We ran scalar-relativistic r2SCAN on the B + Mo system (two neutral atoms in free space) (lowest-energy state found, μ > 0 for Mo(δ+) polarity) and found that its dipole moment (0.9 Å apart) is -0.60 D, its dipole moment (1 Å apart) is 2.53 D, its dipole moment (1.1 Å apart) is 3.69 D, its dipole moment (1.2 Å apart) is 4.17 D, its dipole moment (1.3 Å apart) is 3.95 D and its dipole moment (1.4 Å apart) is 4.21 D.

When a Hf atom (in C6H16HfN2; bonded to 2 N, and to 2 O of the surface) of the adsorbed product of the step O-H* + O-Hf(NEtMe)3* → (O)2Hf(NEtMe)2* + HNEtMe (earlier: Hf(NEtMe)4 binds at O-H and loses NEtMe as HNEtMe) on amorphous SiO2 with 4.1 OH groups/nm² (θ = 0.69 nm⁻²) is calculated with PBEsol ΔSCF on r2SCAN+rVV10 geometries (remark: its lab check passed, but had no case like this; one small patch, and a learned potential made the glass; the surface is metastable, as it has a lower form; its calibration, in a metal, may not carry over; the product may have lower forms; less sure for a transition metal in a compound), the core-level Hf 4f7/2 binding energy (from the vacuum level of the adsorbate-free surface, calibrated to one measured line) is 21.21 eV.

We ran B3LYP-D4/C-PCM with no outer waters on [Ti(C5H7O2)(OH)3(H2O)] in water (distorted octahedral, singlet, ligand bound by 2 carbonyl O; ligand, in any protonation state: acetylacetonate) and found that its highest harmonic wavenumber is 3828 cm-1.

When an O atom (bonded to 1 In, 2 Ga and 1 Zn; 3.76 Å from the defect) at an O vacancy (charge 0; the missing O was bonded to 3 Ga; nearest metals Ga at 1.7 Å, Ga at 1.9 Å, Ga at 2.4 Å, Ga at 2.8 Å and Zn at 3.3 Å) in amorphous InGaZnO4 (cooled at 3 K/ps) is calculated with r²SCAN (remark: not checked against measurements; a learned potential made the glass; with the core hole its sign may differ), the initial-state O 1s binding-energy shift (relative to its element's mean in the defect-free film) is 0.47 eV and the initial-state O 1s binding-energy shift (relative to the same atom without the defect) is 0.07 eV.